DFT results

Compound  System  Functional  Remark  Result
Mo(cht)(CO)2*-decorated amorphous HfO2 (6.7 OH per nm²), made by Mo(cht)(CO)3 → Mo(cht)(CO)2* + CO  reaction Mo(cht)(CO)2* + H2 → Mo(cht)(CO)(H2)* + CO (with further changes of bonds), slab cell with a surface area of 1.19 nm²  rev-vdW-DF2//r2SCAN+rVV10  not checked against measurements; a higher saddle may lie on the way; a lower path may exist; one patch of a glass that a learned potential made; the precursor's own reaction is doubtful; the reference surface relaxed to a lower form; the surface rearranged as it relaxed  barrier height measured from the adsorbed state 2.65 eV; saddle-point energy relative to the isolated reactants 2.55 eV
clean (110) facet of W  reaction C6H6N* + H2 → aniline + H* at a full inhibitor layer of aniline (bound by aniline → C6H6N* + ½ H2; 2.7 per nm²), slab cell with a surface area of 1.48 nm²  rev-vdW-DF2//r2SCAN+rVV10  r2SCAN+rVV10 missed its lab check on layers' densities and losses  barrier height measured from the adsorbed state 0.81 eV; saddle-point energy relative to the isolated reactants 0.73 eV; maximum barrier from a local minimum on the reaction path 1.90 eV; final-state energy with products adsorbed, relative to reactants at infinite separation -0.27 eV; E(separated products) − E(separated reactants) 1.90 eV; by-product desorption energy 2.17 eV
TiN(111), with a full layer of O in the places of the next N, and H on one O in three  reaction Ru(cymene)(chd) → C16H21Ru* + H* (by C-H scission; Ru(cymene)(chd) = (1,3-cyclohexadiene)(p-cymene)ruthenium), 0.93 nm² cell  RPBE//r2SCAN+rVV10  r2SCAN+rVV10 missed its lab check on barriers; crowded by its periodic images  barrier height measured from the adsorbed state 3.36 eV; saddle-point energy relative to the isolated reactants 3.72 eV
Si(100)-(2×1):H with one H per dimer atom  reaction Si-H* + SnCl4 → Si-SnCl3* + HCl, slab cell with a surface area of 1.18 nm²  rev-vdW-DF2//r2SCAN+rVV10  r2SCAN+rVV10 missed its lab check on barriers; an approximate top, which may be no true saddle  barrier height measured from the adsorbed state 1.05 eV; saddle-point energy relative to the isolated reactants 0.69 eV
clean (0001) facet of Co  reaction Ru(acac)2(CO)2 → Ru(acac)(CO)2* + acac* (Ru(acac)2(CO)2 = bis(acetylacetonato)dicarbonylruthenium), slab cell with a surface area of 1.47 nm²  optB88-vdW//r2SCAN+rVV10  r2SCAN+rVV10 missed its lab check on barriers; a higher saddle may lie on the way; crowded by its periodic images; the adsorbed molecule has a nearly broken bond  barrier height measured from the adsorbed state 0.81 eV
disordered RuO2 layer on Ru(0001), with 3.8 OH per nm² (a model of ruthenium's native oxide)  reaction O-H* + Ru(chd)(CO)3 → O-Ru(CO)3(chd·H)* (Ru(chd)(CO)3 = tricarbonyl(1,3-cyclohexadiene)ruthenium), 1.57 nm² cell  optB88-vdW//r2SCAN+rVV10  r2SCAN+rVV10 missed its lab check on barriers; a lower, reacted state exists; its electronic state is in doubt; one patch of a glass that a learned potential made; other bonds change too  barrier height measured from the adsorbed state 1.26 eV
β-Si3N4(0001) with 6.0 OH and 6.0 NH per nm², carrying the product of O-H* + Mo(PhEt)2 → O-Mo(PhEt)(PhEt·H)*  reaction Mo(PhEt)(PhEt·H)* + H2 → MoH(PhEt)(PhEt·H)* + H* (with that H on an atom that held the fragment), slab cell with a surface area of 1.50 nm²  r2SCAN+rVV10  not checked against measurements; a lower path may exist; the reference surface relaxed to a lower form; the slab has a lower form; the surface rearranged as it relaxed  barrier height measured from the adsorbed state 0.96 eV; saddle-point energy relative to the isolated reactants 0.90 eV
Si0.5Ge0.5(100), with OH on each dimer's Si and H on its Ge, on alternate sides of the row  reaction Ru(EtCp)2 → Ru(EtCp)* + EtCp* (with further changes of bonds, opening one of the surface's Si-Ge bonds; Ru(EtCp)2 = bis(ethylcyclopentadienyl)ruthenium), 1.22 nm² cell  r2SCAN+rVV10  this method missed its lab check on barriers; a higher saddle may lie on the way; one random arrangement of the alloy  barrier height measured from the adsorbed state 3.41 eV; saddle-point energy relative to the isolated reactants 2.42 eV
clean (110) facet of Mo  reaction C3H9Si* + H2 → C3H10Si + H* at a full inhibitor layer of (diethylamino)trimethylsilane (bound by SiMe3(NEt2) → C4H10N* + SiC3H9*; 1.3 per nm²), slab cell with a surface area of 1.54 nm²  rev-vdW-DF2//r2SCAN+rVV10  r2SCAN+rVV10 missed its lab check on layers' densities and losses; a barrierless path may exist; a lower path may exist; the saddle may be that of another motion  barrier height measured from the adsorbed state 0.70 eV; saddle-point energy relative to the isolated reactants 0.56 eV
amorphous WO3 with 4.1 OH per nm² (a model of tungsten's native oxide), carrying the product of O-H* + Ru(tmm)(CO)3 → O-Ru(CO)3(tmm·H)*  reaction Ru(CO)3(tmm·H)* + H2 → RuH(CO)3(tmm·H)* + H* (with that H on an atom that held the fragment), slab cell with a surface area of 1.46 nm²  r2SCAN+rVV10  not checked against measurements; one patch of a glass that a learned potential made  barrier height measured from the adsorbed state 1.21 eV; saddle-point energy relative to the isolated reactants 1.13 eV
bare Cu(111)  reaction MoO2(acac)2 → C10H13MoO6* + H* (by C-H scission; MoO2(acac)2 = bis(acetylacetonato)dioxomolybdenum), 1.48 nm² cell  RPBE//r2SCAN+rVV10  r2SCAN+rVV10 missed its lab check on barriers; from a constrained structure, not a true saddle  barrier height measured from the adsorbed state 1.51 eV; saddle-point energy relative to the isolated reactants 2.34 eV
Cu2O(100) with 5.6 bridging OH per nm² (a model of copper's native oxide), carrying the product of O-H* + Ru(EtCp)(dmpd) → O-Ru(EtCp)* + Hdmpd  reaction Ru(EtCp)* + H2 → RuH* + EtCpH, slab cell with a surface area of 1.43 nm²  r2SCAN+rVV10  not checked against measurements; a spin crossing wasn't calculated; the precursor's own reaction is doubtful  barrier height measured from the adsorbed state 0.98 eV; saddle-point energy relative to the isolated reactants 0.89 eV; maximum barrier from a local minimum on the reaction path 1.08 eV